Simulation summary

When interstitial iron in m-HfO₂ (charge +3, spin 3/2, about Ci symmetry, nucleus: Hf with 7 O at 2.04 to 2.29 Å, 3.8 Å from the atom with the most spin, mean of 2 alike) is calculated with r2SCAN on HSE06 geometries (remark: hardly checked against measurements for such a metal; the isotropic part lacks core polarization), the isotropic ¹⁷⁷Hf hyperfine coupling a is 1.23 MHz and the axial ¹⁷⁷Hf hyperfine coupling b (A∥ = a + 2b) is 0.18 MHz.